Crystal  Case  Functional  Remark  Log10 of the net rate per site in s⁻¹, ignoring competing reactions (150 °C)  Log10 of the net rate per site in s⁻¹, ignoring competing reactions (250 °C)  Log10 of the net rate per site in s⁻¹, ignoring competing reactions (350 °C)  Log10 of the net rate per site in s⁻¹, ignoring competing reactions (450 °C)
amorphous HfO2 with 6.7 OH per nm²  reaction O-H* + MoCp2H2 → O-MoH(C5H5)2* + H2 (MoCp2H2 = bis(cyclopentadienyl)dihydridomolybdenum), 1.19 nm² cell, gas at 10 Pa  transition-state theory on optB88-vdW//r2SCAN+rVV10  r2SCAN+rVV10 missed its lab check on sticking probabilities; one patch of a glass that a learned potential made; with estimated vibrations  -9.7  -6.0  -4.9  -4.2